With hybrid DFT (HSE06), we obtain for orthorhombic ZnAlSbTe [Pmm2] a calculated band-gap energy of 1.3 eV.

Calculations on alpha′H-Ca₂SiO₄ with r2SCAN0 (remark: without LO-TO splitting) yield an ω_max(Γ) of 1022 cm⁻¹.

Calculations on GaS2 [P-1] (temperature: 900, bands: hse06, carriers: electrons, doping: 19) with perturbation theory (r2SCAN) yield an optical dielectric constant (AMSET input) of 4.9.

With Meep, on r2SCAN, we obtain for tetragonal NdCdSn [I4/mmm] an image contrast of the mask's dense lines of 92.4 % and a mask's best-focus shift between two pitches of 14.5 nm.